Calculations on the reaction Sn* + 4 F* + 3 CF3COOH(g) → Sn vacancy + SnF(CF3COO)3(g) + 3 HF(g) at a top Sn atom (originally bonded to 6 F) on (001)-oriented SnF<sub>4</sub> surface (A = 1.65 nm² per surface cell) with r²SCAN+rVV10 (remark: this method missed its lab check on which materials etch) yield a ΔE<sub>overall</sub> per atom removed of 4.18 eV. With HSE06, we obtain for Ga on As's site next to a vacancy of As in zinc-blende GaAs (space group F-43m) (charge 0, spin 1/2, about C1 symmetry) a total spin population on the As atoms of 0.34 electrons and a total spin population on the Ga atoms of 0.66 electrons. Calculations on the Y<sub>Hf</sub>–V<sub>O</sub> center in ferroelectric orthorhombic hafnium oxide (charge +2, spin 1/2, on the O site with 3 Hf at a mean 2.10 Å, about C1 symmetry, nucleus: O with 3 Hf at 2.11 to 2.17 Å and 1 Y at 2.82 Å, 2.63 Å from the atom with the most spin) with r²SCAN on HSE06 geometries (remark: the electron may be partly the host's own; in a test radical the isotropic part was over 25% off the all-electron value) yield an a<sub>iso</sub>(¹⁷O) of -9.97 MHz and a ¹⁷O anisotropic hfi parameter (A∥ − a)/2 of -6.90 MHz. With r²SCAN+rVV10, we obtain for (Mg, Mo) co-doped monoclinic ZrO<sub>2</sub> (P21/c) with 6.25% Mg and 6.25% Mo on the cation sites (stress-free, Zr<sub>28</sub>Mg<sub>2</sub>Mo<sub>2</sub>O<sub>64</sub> SQS supercell, one configuration) a mean Bader charge on Mg atoms of 1.77 e, a mean Bader charge on Zr atoms of 2.68 e, a mean Bader charge on Mo atoms of 2.85 e and a mean Bader charge on O atoms of -1.32 e.